First-principles data

Q: What does r2SCAN give for the La–Cl complex (La_Zr–Cl_O) in m-zirconia (most favourable atomic arrangement for each defect charge) (remark: not checked against measurements)?
A: The lowest principal value of the elastic dipole (positive if it expands the crystal) (charge 0) is 9.0 eV, the middle principal value of the elastic dipole (positive if it expands the crystal) (charge 0) is 22.7 eV and the highest principal value of the elastic dipole (positive if it expands the crystal) (charge 0) is 37.7 eV.

Task: estimate the HSE06 result for the F–Be complex (F_C–Be_Si) in 4H-silicon carbide (space group P63mc) (most favourable atomic arrangement for each defect charge) (remark: not checked against measurements).
Answer: lowest principal value of the elastic dipole (positive if it expands the crystal) (charge -1, Fermi level at the valence band top) -12.5 eV, middle principal value of the elastic dipole (positive if it expands the crystal) (charge -1, Fermi level at the valence band top) 5.2 eV and highest principal value of the elastic dipole (positive if it expands the crystal) (charge -1, Fermi level at the valence band top) 16.5 eV

Task: estimate the HSEsol result for the Sn–Sn complex (Sn_Hf–Sn_Hf) in monoclinic hafnium oxide (space group P21/c) (most favourable atomic arrangement for each defect charge) (remark: the supercell may bias an open shell's anisotropy; not checked against measurements).
Answer: lowest principal value of the elastic dipole (positive if it expands the crystal) (charge +1, Fermi level at the valence band top) -4.1 eV, middle principal value of the elastic dipole (positive if it expands the crystal) (charge +1, Fermi level at the valence band top) 1.3 eV and highest principal value of the elastic dipole (positive if it expands the crystal) (charge +1, Fermi level at the valence band top) 4.6 eV

Task: estimate the HSE06 result for B on Si's site next to Ti on Si's site in β-Si3N4 (space group P63/m) (in its lowest form at each charge) (remark: the pair may not be bound; the supercell may bias an open shell's anisotropy; not checked against measurements).
Answer: lowest principal value of the elastic dipole (positive if it expands the crystal) (charge -2, Fermi level at the valence band top) -2.5 eV, middle principal value of the elastic dipole (positive if it expands the crystal) (charge -2, Fermi level at the valence band top) 6.1 eV and highest principal value of the elastic dipole (positive if it expands the crystal) (charge -2, Fermi level at the valence band top) 9.9 eV

Task: estimate the HSE06 result for the Fe–As complex (Fe_Ga–As_N) in gallium nitride (most favourable atomic arrangement for each defect charge) (remark: not checked against measurements).
Answer: lowest principal value of the elastic dipole (positive if it expands the crystal) (charge 0) 19.8 eV, middle principal value of the elastic dipole (positive if it expands the crystal) (charge 0) 22.5 eV and highest principal value of the elastic dipole (positive if it expands the crystal) (charge 0) 22.5 eV

Q: What does HSE06 give for the Sn–Li complex (Sn_Zn–Li_Zn) in zinc oxide (most favourable atomic arrangement for each defect charge) (remark: not checked against measurements)?
A: The lowest principal value of the elastic dipole (positive if it expands the crystal) (charge +1, Fermi level at the valence band top) is 2.7 eV, the middle principal value of the elastic dipole (positive if it expands the crystal) (charge +1, Fermi level at the valence band top) is 8.9 eV and the highest principal value of the elastic dipole (positive if it expands the crystal) (charge +1, Fermi level at the valence band top) is 9.2 eV.

Task: estimate the r2SCAN result for the Ta–Al complex (Ta_Hf–Al_Zr) in ordered Hf0.5Zr0.5O2 (space group Pc) (atomically ordered alloy, global-minimum geometry for each charge state q) (remark: the supercell may bias an open shell's anisotropy; not checked against measurements).
Answer: lowest principal value of the elastic dipole (positive if it expands the crystal) (charge -1, Fermi level at the valence band top) -13.5 eV, middle principal value of the elastic dipole (positive if it expands the crystal) (charge -1, Fermi level at the valence band top) -7.3 eV and highest principal value of the elastic dipole (positive if it expands the crystal) (charge -1, Fermi level at the valence band top) -0.7 eV

Task: estimate the r2SCAN result for the Y–Ga complex (Y_Al–Ga_Al) in alpha-alumina (most favourable atomic arrangement for each defect charge) (remark: the supercell may bias an open shell's anisotropy; not checked against measurements).
Answer: lowest principal value of the elastic dipole (positive if it expands the crystal) (charge +1, Fermi level at the valence band top) 25.1 eV, middle principal value of the elastic dipole (positive if it expands the crystal) (charge +1, Fermi level at the valence band top) 26.0 eV and highest principal value of the elastic dipole (positive if it expands the crystal) (charge +1, Fermi level at the valence band top) 29.5 eV

Q: What does HSEsol give for the Mg–Ge complex (Mg_Al–Ge_Al) in aluminum nitride (most favourable atomic arrangement for each defect charge) (remark: the pair may not be bound; not checked against measurements)?
A: The lowest principal value of the elastic dipole (positive if it expands the crystal) (charge -2, Fermi level at the valence band top) is 12.3 eV, the middle principal value of the elastic dipole (positive if it expands the crystal) (charge -2, Fermi level at the valence band top) is 22.3 eV and the highest principal value of the elastic dipole (positive if it expands the crystal) (charge -2, Fermi level at the valence band top) is 22.9 eV.

Task: estimate the DD-r2SCAN result for the Zn–C complex (Zn_Si–C_Si) in silicon (most favourable atomic arrangement for each defect charge) (remark: the spin is unsure).
Answer: lowest principal value of the elastic dipole (positive if it expands the crystal) (charge 0) -16.7 eV, middle principal value of the elastic dipole (positive if it expands the crystal) (charge 0) -16.7 eV and highest principal value of the elastic dipole (positive if it expands the crystal) (charge 0) -5.6 eV

Task: estimate the r2SCAN result for the P–C complex (P_Si–C_O) in α-quartz silica (most favourable atomic arrangement for each defect charge) (remark: the supercell may bias an open shell's anisotropy; not checked against measurements).
Answer: lowest principal value of the elastic dipole (positive if it expands the crystal) (charge 0) -2.1 eV, middle principal value of the elastic dipole (positive if it expands the crystal) (charge 0) -0.7 eV and highest principal value of the elastic dipole (positive if it expands the crystal) (charge 0) 3.8 eV